PBEsol on r2SCAN+rVV10 geometries predicts that a (111) superlattice of perovskite CaTiO3 and CaZrO3 (1 and 1 cation planes in turn, stress-free, space group P21/c, pseudocubic axes a ≤ b ≤ c) (remark: not checked against measurements) has an avg. Ca Born effective charge (BEC, aa component) of 2.38 e, a ⟨Z*bb⟩ of Ca of 2.45 e, a mean cc component of the Born effective charge tensor of Ca of 2.45 e, an avg. Zr Born effective charge (BEC, aa component) of 6.24 e, a ⟨Z*bb⟩ of Zr of 6.27 e and a mean cc component of the Born effective charge tensor of Zr of 6.27 e.